{"compound": "one I atom filling a single Si vacancy 0.3 Å beneath the Ni/Si-terminated (111) facet of NiSi", "system": "axes b < a < c, I relaxes off the site", "method": "BEEF-vdW on rescaled rev-vdW-DF2 geometries", "remark": "the same calculation in rev-vdW-DF2 missed its lab check on pure metals", "substitution energy (I taken from gaseous HI minus ½ H2, Si returned to solid Si) [eV]": -0.59, "segregation energy (from the like site 4.9 Å deep, negative if this site is favored) [eV]": -4.09}